r2SCAN+rVV10//rev-vdW-DF2 run on surface step Mo(CH3NCH2)(ads) → Mo(ads) + CH3NCH2(ads) on tetragonal-phase MoSi2(112) with Si termination (remark: the same calculation in rev-vdW-DF2 missed its lab check; no saddle was found on the path) finished: E_max(proposed path) − E(adsorbed reactant) = 1.57 eV
rev-vdW-DF2 run on CH2NCH/ε-TaN(10-11) (N-terminated surface) finished: closest C(ads)–Ta(surf) contact = 2.15 Å, closest N(ads)–Ta(surf) contact = 2.16 Å, intra-adsorbate C–H bond length = 1.10 Å, maximum C-N bond length within the adsorbate = 1.45 Å
ωB97M-V/SMD//B3LYP-D4 run on the aqueous oxidation of the Si-Si bond of SiH(OH)-SiH2 in the ring SiH(OH)(SiH2)3 (a cluster model of amorphous silicon) by peracetic acid, 3 further explicit waters, etchant at 1 mol/L, multistep oxidation (remark: this method missed its lab check) finished: effective activation Gibbs energy at 25 °C (maximum rise above the lowest preceding minimum, reactants included) = 72.1 kJ/mol, common logarithm of the transition-state theory (TST) rate per bond per second in 1 molar etchant at 25 °C = 0.2, Eyring log(k_2/M⁻¹ s⁻¹) per bond at 25 °C and infinite dilution = 0.2
HSE06 hybrid DFT run on near-interfacial germanium vacancy in a SiO2/Si0.75Ge0.25 heterostructure ((001) orientation, Si0.75Ge0.25 strained to match Si), 2.1 Å into the Si0.75Ge0.25 from interface 1, at a site bonded to 1 Ge + 3 Si, Fermi level at the VBM of Si0.75Ge0.25, against Ge (remark: one site in one model; not converged with the cell's size; not checked against measurements) finished: E_f (q = +2) = 2.48 eV
scalar-relativistic r2SCAN run on an isolated pair of neutral P and Pt atoms, lowest electronic state found, positive if the Pt end is positive finished: dipole moment at a separation of 1.2 Å = -0.62 D, dipole moment at a separation of 1.3 Å = -0.11 D, dipole moment at a separation of 1.4 Å = 0.19 D, dipole moment at a separation of 1.5 Å = 0.38 D, dipole moment at a separation of 1.6 Å = 0.48 D, dipole moment at a separation of 1.8 Å = 0.54 D
LAK + Boltzmann transport with a constant mean free path run on Cs2AgAuCl6 (Fm-3m), r2SCAN structure (remark: the same calculation in r2SCAN missed its lab check; without dispersion, so weakly bound layers or chains may lie too far apart; the mean Hall coefficient's sign depends on the scattering that is assumed) finished: ordinary low-field Hall coefficient R_H at 295 K (negative for electrons) = -5.28 ×10⁻¹⁰ m³/C
r2SCAN-D4//ωB97X-D3(BJ) run on the gas-phase ion-pair formation e⁻ + XeF3 → XeF2⁺ + F⁻ + e⁻ (remark: not checked against measurements) finished: thermochemical onset at 0 K = 9.27 eV
PBE0-D3(BJ)/SMD//B3LYP-D4 with no outer waters run on reaction [B(OH)3] + H3PO4 ⇌ [B(H2PO4)(OH)2] + H2O in aqueous solution, ligand, in any protonation state: phosphate (remark: not checked against measurements, and ωB97M-V/SMD's mean absolute error on binding constants is 8.1 log units) finished: log K at 25 °C = -2.6
r2SCAN meta-GGA run on Ir (Fm-3m), (310) surface, 15.8 Å slab, relaxed in the 1×1 cell, cut between atomic planes 0.61 Å apart, for the Ir atom 0.54 Å below the outermost atom finished: outward displacement from the ideal bulk position = -0.11 Å, in-plane displacement from the bulk position = 0.03 Å, q_Bader = -0.06 e, minimum Ir-Ir distance = 2.64 Å
rev-vdW-DF2 run on a single Rh adatom on bare TiC(100) (remark: the same calculation in r2SCAN+rVV10 missed its lab check on metal adatoms) finished: adsorption energy relative to the free atom (negative = bound) = -4.601 eV
r2SCAN on HSE06 geometries run on diamond cubic Si (Fd-3m), Ge on Si's site next to interstitial Si, charge -1, spin 1/2, about Cs symmetry, nucleus: Si with 4 Si at 2.33 to 2.35 Å, 3.99 Å from the atom with the most spin, mean of 2 alike (remark: probably depends on the cell's size; sensitive to the k-mesh) finished: local spin population from Voronoi analysis = 0.009 electrons
r2SCAN+rVV10 run on CO adsorbed on Mo(110), with half a layer of O in threefold hollows (2×1), coverage 0.89 per nm², intact finished: total Bader charge summed over the adsorbate atoms, net of nuclear charge = -0.43 e, adsorption-induced work function change = 0.23 eV